Computed values

Compound; Space group; Case; Theory; Remark; Result
Ir1 Si1; Pnma; randomly distributed O interstitials, c = 3.0/100 per lattice site; PBEsol; part may come from the host's own distortion; "root mean square deviation (RMSD) of atomic positions from the lattice sites 0.16 Å; largest principal strain against the perfect crystal at equal volume (in any cell, uncertain by up to 2 points) 2.2 %; average CN (interstitial–Si) 1.3; average CN (interstitial–Ir) 3"
Mo; Im-3m; randomly distributed O interstitials, c = 6.0/100 per lattice site; PBEsol; not fully relaxed; "root mean square deviation (RMSD) of atomic positions from the lattice sites 0.15 Å; largest principal strain against the perfect crystal at equal volume (in any cell, uncertain by up to 2 points) 0.7 %; average CN (interstitial–Mo) 5.1"
RuAl; Pm-3m; randomly placed interstitial N atoms, 11.8 per 100 lattice sites; PBEsol; -; "root mean square deviation (RMSD) of atomic positions from the lattice sites 0.19 Å; largest principal strain against the perfect crystal at equal volume (in any cell, uncertain by up to 2 points) 1.5 %; average CN (interstitial–Al) 2; average CN (interstitial–Ru) 3.9"
C1 Ti1; Fm-3m; nitrogen atoms randomly occupying carbon lattice sites, concentration 24% on the carbon sublattice, 12.0 per 100 sites overall; PBEsol; -; "root mean square deviation (RMSD) of atomic positions from the lattice sites 0.01 Å; largest principal strain against the perfect crystal at equal volume (in any cell, uncertain by up to 2 points) 0.1 %"